First-principles data

hydroxylated rutile SnO2(110), with 4.7 terminal OH and 4.7 bridging OH per nm², MoCl5 adsorbed on a full inhibitor layer of (dimethylamino)trimethylsilane (bound by SiMe3(NMe2) + H* → SiC3H9* + C2H7N; 2.3 per nm²), less one molecule per cell,, 1.29 nm² surface unit cell by transition-state theory on optB88-vdW//r²SCAN+rVV10 (remark: not checked against measurements; sensitive to the slab's thickness; with estimated vibrations) → activation energy of non-dissociative desorption at 400 °C (Arrhenius) 1.45 eV, 250 °C rate constant for desorption as the intact molecule, as log10(k/s⁻¹) 3.6, 400 °C rate constant for desorption as the intact molecule, as log10(k/s⁻¹) 6.8, 550 °C rate constant for desorption as the intact molecule, as log10(k/s⁻¹) 8.7
clean Mo(110), (tert-butylimido)tris(dimethylamido)tantalum adsorbed on a full inhibitor layer of aniline (bound by aniline → C6H6N* + ½ H2; 2.6 per nm²), less one molecule per cell,, 1.54 nm² surface unit cell by transition-state theory on r²SCAN+rVV10 (remark: not checked against measurements; its electronic state is in doubt; with estimated vibrations) → activation energy of non-dissociative desorption at 250 °C (Arrhenius) 1.05 eV, log10 of the attempt frequency for molecular desorption in s⁻¹ at 250 °C 19.8, 150 °C rate constant for desorption as the intact molecule, as log10(k/s⁻¹) 7.2, 250 °C rate constant for desorption as the intact molecule, as log10(k/s⁻¹) 9.7, 350 °C rate constant for desorption as the intact molecule, as log10(k/s⁻¹) 11.3
Ru(0001) slab carrying a complete H adlayer in the fcc hollows, methoxo(methyl)bis(methylcyclopentadienyl)hafnium adsorbed, 1.01 nm² surface unit cell by transition-state theory on rev-vdW-DF2//r²SCAN+rVV10 (remark: not checked against measurements; another reaction may be faster; crowded by its periodic images) → activation energy of non-dissociative desorption at 250 °C (Arrhenius) 0.65 eV, 150 °C rate constant for desorption as the intact molecule, as log10(k/s⁻¹) 10.8, 250 °C rate constant for desorption as the intact molecule, as log10(k/s⁻¹) 12.3
clean Cu(111), tricarbonyl(trimethylenemethane)ruthenium adsorbed on a full inhibitor layer of HCOOH (bound by HCOOH → CHO2* + ½ H2; 6.7 per nm²), less one molecule per cell,, 1.48 nm² surface unit cell by transition-state theory on optB88-vdW//r²SCAN+rVV10 (remark: not checked against measurements; with estimated vibrations) → activation energy of non-dissociative desorption at 250 °C (Arrhenius) 0.77 eV, 150 °C rate constant for desorption as the intact molecule, as log10(k/s⁻¹) 8.3, 250 °C rate constant for desorption as the intact molecule, as log10(k/s⁻¹) 10.1, 350 °C rate constant for desorption as the intact molecule, as log10(k/s⁻¹) 11.3
clean W(110), tetrakis(dimethylamido)hafnium adsorbed on a full inhibitor layer of phenol (bound by phenol → C6H5O* + ½ H2; 2.7 per nm²), less one molecule per cell,, 1.48 nm² surface unit cell by transition-state theory on r²SCAN+rVV10 (remark: not checked against measurements; its electronic state is in doubt; with estimated vibrations) → activation energy of non-dissociative desorption at 250 °C (Arrhenius) 0.99 eV, log10 of the attempt frequency for molecular desorption in s⁻¹ at 250 °C 19.1, 150 °C rate constant for desorption as the intact molecule, as log10(k/s⁻¹) 7.3, 250 °C rate constant for desorption as the intact molecule, as log10(k/s⁻¹) 9.6, 350 °C rate constant for desorption as the intact molecule, as log10(k/s⁻¹) 11.1
NiAl (110), bare, MoO2Cl2 adsorbed on a full inhibitor layer of butanethiol (bound by BuSH → C4H9S* + ½ H2; 6.5 per nm²), 0.92 nm² surface unit cell by transition-state theory on optB88-vdW//r²SCAN+rVV10 (remark: not checked against measurements; with estimated vibrations) → activation energy of non-dissociative desorption at 400 °C (Arrhenius) 0.55 eV, 250 °C rate constant for desorption as the intact molecule, as log10(k/s⁻¹) 11.1, 400 °C rate constant for desorption as the intact molecule, as log10(k/s⁻¹) 12.3, 550 °C rate constant for desorption as the intact molecule, as log10(k/s⁻¹) 13.1
TiN (100), bare, bis(ethylcyclopentadienyl)ruthenium adsorbed on a full inhibitor layer of CF3C2H4SH (bound by CF3C2H4SH → C3H4SF3* + ½ H2; 5.6 per nm²), less one molecule per cell,, 1.78 nm² surface unit cell by transition-state theory on optB88-vdW//r²SCAN+rVV10 (remark: not checked against measurements; with estimated vibrations) → activation energy of non-dissociative desorption at 250 °C (Arrhenius) 0.84 eV, 150 °C rate constant for desorption as the intact molecule, as log10(k/s⁻¹) 8.3, 250 °C rate constant for desorption as the intact molecule, as log10(k/s⁻¹) 10.2, 350 °C rate constant for desorption as the intact molecule, as log10(k/s⁻¹) 11.5
amorphous SiO2 film surface with an areal OH density of 4.1/nm², bis(ethylcyclopentadienyl)ruthenium adsorbed on a full inhibitor layer of phenol (bound by phenol + OH* → C6H5O* + H2O; 4.1 per nm²), less one molecule per cell,, 1.45 nm² surface unit cell by transition-state theory on rev-vdW-DF2//r²SCAN+rVV10 (remark: not checked against measurements; one patch of a glass that a learned potential made; the slab has a lower form; with estimated vibrations) → activation energy of non-dissociative desorption at 250 °C (Arrhenius) 0.66 eV, 150 °C rate constant for desorption as the intact molecule, as log10(k/s⁻¹) 10.4, 250 °C rate constant for desorption as the intact molecule, as log10(k/s⁻¹) 11.9, 350 °C rate constant for desorption as the intact molecule, as log10(k/s⁻¹) 12.9